Crystal; Case; Functional; Remark; Lower bound on the orders of magnitude by which uptake is faster on W(110) than on HfO2 at 400 °C; Lower bound on the orders of magnitude by which uptake is faster on W(110) than on HfO2 at 550 °C; Upper end of the range of log10(rate on W(110) / rate on HfO2) for uptake at 400 °C; Upper end of the range of log10(rate on W(110) / rate on HfO2) for uptake at 550 °C
clean W(110) compared with amorphous HfO2 with an OH density of 6.7 nm⁻²; "initial uptake of MoO2Cl2 after the inhibitor butanal (100 Pa; a full layer wherever it stays), precursor at 10 Pa"; transition-state theory on optB88-vdW//r²SCAN+rVV10 (no better than guessing on published processes); "r2SCAN+rVV10 missed its lab check on sticking probabilities; first steps on ideal surfaces, not a film's selectivity; one patch of a glass that a learned potential made; the limits are for a further step that takes 1 s or no time; this approach missed its lab check on selectivity; uptake on HfO2 is rough; uptake on W(110) may be too high"; -4.5; -6.9; 0.0; 0.1